DFT results

According to r²SCAN, Ni3AgO (Pm-3m) has a ΔE_f of -0.16 eV atom⁻¹.